Computed values

- Ba2SrZr3O9 (space group No. 194): DFT-PBEsol (remark: doubtful: the cell and its end members may not have kept one structure) ΔE_mix vs. P63/mmc BaZrO3 and P63/mmc SrZrO3 8.166 meV/atom